Task: estimate the vdW-DF-cx result for CoCu3Pt4 in P4/mmm.
Answer: density of states within about 0.2 eV of the Fermi level 0.846 states/eV per atom, spin polarisation near the Fermi level -25.97 % and largest spin moment on one atom 1.948 μB